{"formula": "ScYAlN3", "sg": "P-3m1", "xc": "r²SCAN+SOC", "hole mass (harmonic mean over directions) [m_e]": 0.452}
{"formula": "ordered Ga₀.₄Al₀.₆As₀.₈P₀.₂", "sg": "No. 160", "xc": "DFT (PBEsol)", "hole mass (harmonic mean over directions) [m_e]": 0.183, "shear modulus (Hill average) [GPa]": 42.30, "Young's modulus (Hill average) [GPa]": 106.6, "elastic constant C11 [GPa]": 138.4, "elastic constant C12 [GPa]": 46.15}
{"formula": "BaPbSO₆", "sg": "No. 149", "xc": "DFT (r2SCAN)", "remark": "doubtful", "hole mass (harmonic mean over directions) [m_e]": 4.614}
{"formula": "BaAu₂SiSe₄", "sg": "No. 23", "xc": "DFT (r2SCAN)", "hole mass (harmonic mean over directions) [m_e]": 0.466}
{"formula": "ordered Cd₀.₂₅Hg₀.₂₅Zn₀.₅Te", "sg": "No. 156", "xc": "DFT (r2SCAN)", "hole mass (harmonic mean over directions) [m_e]": 0.181}
{"formula": "ordered K₀.₅Rb₀.₅HI₂", "sg": "No. 97", "xc": "DFT (r2SCAN)", "hole mass (harmonic mean over directions) [m_e]": 0.842, "highest zone-centre vibration of the computed cell [cm⁻¹]": 754.9, "energy of mixing from RbHI2 and KHI2 in the I4/mcm structure [meV/atom]": 2.236}
{"formula": "K₅AgO₂Po", "sg": "No. 123", "xc": "DFT (r2SCAN)", "hole mass (harmonic mean over directions) [m_e]": 1.626}
{"formula": "ZnIn₂Se₄ (zinc indium selenide)", "sg": "No. 111", "xc": "DFT (r2SCAN)", "hole mass (harmonic mean over directions) [m_e]": 0.342}
{"formula": "BaAu2SnSe4", "sg": "I222", "xc": "DFT (LDA)", "hole mass (harmonic mean over directions) [m_e]": 0.550}
{"formula": "BaMgCu₂V₂O₈", "sg": "No. 147", "xc": "DFT (PBEsol)", "hole mass (harmonic mean over directions) [m_e]": 3.133, "shear modulus (Hill average) [GPa]": 43.46, "Young's modulus (Hill average) [GPa]": 115.4, "elastic constant C11 [GPa]": 187.3, "elastic constant C12 [GPa]": 105.7}
{"formula": "ordered PbS₀.₄Se₀.₆", "sg": "No. 139", "xc": "DFT (r2SCAN)", "hole mass (harmonic mean over directions) [m_e]": 0.143}
{"formula": "Hf₂SnZrSe₈ (hafnium tin zirconium selenide)", "sg": "No. 156", "xc": "DFT (LDA)", "hole mass (harmonic mean over directions) [m_e]": 0.257}
{"formula": "Ag4LiI5", "sg": "R-3m", "xc": "EV93", "remark": "doubtful", "hole mass (harmonic mean over directions) [m_e]": 0.915}
{"formula": "Ag₃WO₃F₃", "sg": "No. 146", "xc": "DFT (PBEsol)", "hole mass (harmonic mean over directions) [m_e]": 1.748, "elastic constant C11 [GPa]": 64.07, "elastic constant C12 [GPa]": 63.41, "elastic constant C13 [GPa]": 3.59, "elastic constant C33 [GPa]": 29.28}
{"formula": "Ba₂AlBiO₆ (barium aluminum bismuth oxide)", "sg": "No. 225", "xc": "hybrid DFT (HSE06)", "remark": "doubtful", "hole mass (harmonic mean over directions) [m_e]": 0.970}
{"formula": "K₂Li₂SnTe₄ (potassium lithium tin telluride)", "sg": "No. 21", "xc": "rev-vdW-DF2", "hole mass (harmonic mean over directions) [m_e]": 0.889}
{"formula": "ordered Sc₀.₆In₀.₄N", "sg": "No. 12", "xc": "DFT (PBEsol)", "remark": "doubtful", "hole mass (harmonic mean over directions) [m_e]": 0.800}
{"formula": "Y₂ScAlO₆ (yttrium scandium aluminum oxide)", "sg": "No. 148", "xc": "EV93", "hole mass (harmonic mean over directions) [m_e]": 1.039}
{"formula": "ZnC₂N₂S₂", "sg": "No. 12", "xc": "rVV10", "remark": "doubtful", "hole mass (harmonic mean over directions) [m_e]": 1.039}
{"formula": "Mg4SSe2Te", "sg": "P-4m2", "xc": "r²SCAN+rVV10", "hole mass (harmonic mean over directions) [m_e]": 0.692}
{"formula": "BaB₂SiSe₆", "sg": "No. 1", "xc": "HLE17", "remark": "doubtful", "hole mass (harmonic mean over directions) [m_e]": 1.823}
{"formula": "ordered Sc₀.₅In₀.₂₅Al₀.₂₅N", "sg": "No. 65", "xc": "DFT (LDA)", "hole mass (harmonic mean over directions) [m_e]": 0.303, "shear modulus (Hill average) [GPa]": 153.1, "Young's modulus (Hill average) [GPa]": 373.8, "Poisson's ratio (Hill average)": 0.221, "longitudinal speed of sound in a polycrystal [km/s]": 8.693}
{"formula": "ordered TlCd₀.₅Zn₀.₅F₃", "sg": "No. 123", "xc": "DFT (r2SCAN)", "remark": "doubtful", "hole mass (harmonic mean over directions) [m_e]": 0.915}
{"formula": "ordered Cs₀.₂₅K₀.₂₅Na₀.₅C", "sg": "No. 25", "xc": "DFT (PBEsol)", "remark": "doubtful", "hole mass (harmonic mean over directions) [m_e]": 1.622}
{"formula": "HfGeO₄", "sg": "No. 113", "xc": "BLYP", "hole mass (harmonic mean over directions) [m_e]": 2.029}
{"formula": "BaTiV₂O₈ (barium titanium vanadium oxide)", "sg": "No. 12", "xc": "DFT (r2SCAN)", "hole mass (harmonic mean over directions) [m_e]": 2.251}
{"formula": "ScKTe₂ (scandium potassium telluride)", "sg": "No. 113", "xc": "DFT (LDA)", "hole mass (harmonic mean over directions) [m_e]": 0.604}
{"formula": "Ga₇NAs₆", "sg": "No. 119", "xc": "DFT (r2SCAN)", "hole mass (harmonic mean over directions) [m_e]": 0.109}
{"formula": "ordered Zn₀.₅Cd₀.₅Al₁.₅Ga₀.₅O₄", "sg": "No. 2", "xc": "r²SCAN+D3(BJ)", "remark": "doubtful", "hole mass (harmonic mean over directions) [m_e]": 1.353}
{"formula": "BaSrAg₂S₂Se", "sg": "No. 8", "xc": "DFT (r2SCAN)", "remark": "doubtful", "hole mass (harmonic mean over directions) [m_e]": 0.915}
{"formula": "Pb₂Nb₂O₇ (lead niobium oxide)", "sg": "No. 12", "xc": "LAK", "hole mass (harmonic mean over directions) [m_e]": 0.996}
{"formula": "K₂TaSCl₅", "sg": "No. 107", "xc": "DFT (PBEsol)", "remark": "doubtful", "hole mass (harmonic mean over directions) [m_e]": 1.482}